{"formula": "amorphous InGaZnO4 (cooled at 3 K/ps)", "case": "O atom (bonded to 1 In, 1 Ga and 1 Zn; 3.59 Å from the defect) at an O vacancy (charge 0; the missing O was bonded to 3 In and 1 Zn; nearest metals Zn at 1.7 Å, In at 1.8 Å, In at 2.6 Å, In at 3.1 Å and In at 3.3 Å)", "xc": "r2SCAN meta-GGA", "remark": "such values missed their lab check; a learned potential made the glass", "¹⁷O C_Q [MHz]": 5.34, "EFG tensor asymmetry": 0.75}
{"formula": "Ge-Ge oxidation in Ge(GeH₃)(SiH₃)(OH)-GeH₃ (SiGe model cluster) by H₂O₂(aq)", "case": "3 further explicit waters, etchant at 1 mol/L, an alternative to the lowest path found, one-step oxidation", "xc": "ωB97M-V/SMD//B3LYP-D4", "remark": "this method missed its lab check; probably too high, as this functional overestimates saddles with a long O-O bond; ωB97M-V's barriers for Ge and SiGe are far above those from measured etch rates", "maximum Gibbs energy rise from the reactants or any minimum to a later transition state at 25 °C [kJ mol⁻¹]": 161.9}
{"formula": "gas-phase ion-pair formation e⁻ + SiH3(nBu) → SiH3⁻ + nBu⁺ (rearranged) + e⁻", "xc": "r2SCAN-D4//ωB97X-D3(BJ)", "remark": "not checked against measurements", "reaction threshold energy from thermochemistry at 0 K [eV]": 9.10}
{"formula": "4H-SiC", "case": "defect pair of a boron atom occupying a silicon lattice site and a boron atom occupying a silicon lattice site, 4H polytype, charge 0, on the Si site with 4 C at 1.89 to 1.90 Å", "xc": "r2SCAN meta-GGA", "remark": "such values missed their lab check", "initial-state C 1s core-level binding energy shift relative to the pristine crystal for an atom 4.0 Å from the defect center [eV]": 0.17, "initial-state Si 2p core-level binding energy shift relative to the pristine crystal for an atom 4.4 Å from the defect center [eV]": 0.15, "initial-state C 1s core-level binding energy shift relative to the pristine crystal for an atom 6.1 Å from the defect center [eV]": 0.23}
{"formula": "T-phase (P4mm) BaTiO₃ (001) layer between two grounded Pd (001) contacts", "case": "17 cation planes thick, ending in TiO2, fcc Pd strained to fit the film, abrupt single-domain model", "xc": "HSE06 band edges on the r2SCAN+rVV10 line-up", "remark": "this method missed its lab check; carriers spilled into the film in r2SCAN+rVV10, so barriers and fields reflect a pinned band edge, not the interface", "electron injection barrier at the electrode from which the polarization points away [eV]": 0.80, "Φn (P pointing toward the interface) [eV]": 0.14, "p-type Schottky barrier with polarisation pointing away from the interface [eV]": 2.52, "hole Schottky barrier height with polarization pointing toward the interface [eV]": 3.17}
{"formula": "Si(110)-H surface (one H on each top Si atom) at an adsorbed HCl coverage of 1.6 per nm²", "case": "1.25 nm² cell", "xc": "RPBE//r2SCAN+rVV10", "remark": "a rebuilt layer, which a real surface needn't reach; r2SCAN+rVV10 missed its lab check on level shifts", "vacuum level shift relative to the unmodified surface, referenced to the electrostatic potential deep in the slab [eV]": 0.33}
{"formula": "Cu₂O(100) with a bridging OH density of 5.6 nm⁻², as a model of the native oxide on Cu", "case": "reaction O-H* + Hf(NMe2)4 → O-Hf(NMe2)3* + HNMe2 (Hf(NMe2)4 = tetrakis(dimethylamido)hafnium) at a full inhibitor layer of 3-hexyne (bound by hexyne + H* → C6H11*; 2.8 per nm²), 1.43 nm² cell", "xc": "r2SCAN+rVV10", "H–N distance of the forming or breaking bond in the activated complex [Å]": 1.07, "Hf–O distance of the forming or breaking bond in the activated complex [Å]": 2.74, "O–H distance of the forming or breaking bond in the activated complex [Å]": 1.58, "Hf–N distance of the forming or breaking bond in the activated complex [Å]": 2.28}
{"formula": "amorphous Al₂O₃ surface with F at an areal density of 7.2 atoms/nm²", "case": "Cl atom (bonded to Al, and to Al of the surface) of intact adsorbed AlCl3, coverage 0.90 per nm²", "xc": "r2SCAN on r2SCAN+rVV10 geometries", "remark": "one small patch, and a learned potential made the glass; the surface is metastable, as it has a lower form; a bond of the surface opens", "ground-state q_Bader(Cl) [e]": -0.81, "Bader atomic charge q(Cl) in the core-hole final state, hole charge counted [e]": -0.01, "number of electrons gained by the adsorbate on core-hole formation from Bader analysis, which overestimates the charge transfer": 0.11}
{"formula": "the gas-phase ion-pair formation e⁻ + HfCpH3 → HfCpH2⁺ + H⁻ + e⁻", "xc": "PBE0-D3(BJ)//ωB97X-D3(BJ)", "remark": "not checked against measurements", "reaction threshold energy from thermochemistry at 0 K [eV]": 8.94}
{"formula": "amorphous InSnZnO with metal composition In:Sn:Zn = 4:1:1 in atomic ratio", "xc": "HSE06 hybrid DFT", "remark": "a learned potential made the glass; not checked against measurements", "mean conduction-band effective mass [mₑ]": 0.218}
{"formula": "clean Ru(0001) surface", "case": "RuO4 adsorbed on a full inhibitor layer of N,N-dimethylaniline (bound by PhNMe2 → C8H10N* + ½ H2; 1.9 per nm²), less one molecule per cell,, 1.57 nm² cell", "xc": "r2SCAN+rVV10", "remark": "not checked against measurements", "molecular adsorption energy (negative if bound) [eV]": -4.78}
{"formula": "In-Ga-Zn oxide (amorphous, 3:2:1 metal atomic ratio)", "case": "O atom (bonded to 1 In and 2 Ga; 3.11 Å from the defect) at interstitial H (charge -1; as a hydroxyl; nearest metals Ga at 2.4 Å, Zn at 2.6 Å, In at 2.7 Å, Ga at 2.8 Å and In at 2.9 Å)", "xc": "HSE06 on r2SCAN geometries", "remark": "such values missed their lab check; a learned potential made the glass; it may ionize in a larger cell; metals trap two of the electrons, and in HSE06 such forms are almost never as stable as charge +1", "¹⁷O C_Q [MHz]": 3.78}